formula, symmetry, expt., method, remark, formation enthalpy [eV per atom]
O2 Si1, I41/amd, O2 Si1 (α-tridymite): formation enthalpy -909.06 kJ/mol (298 K), vdW-DF2, -, -2.62
Ga4PBi3, P-43m, -, HSE06 hybrid DFT, doubtful: it includes the strain energy of another functional's geometry, -0.08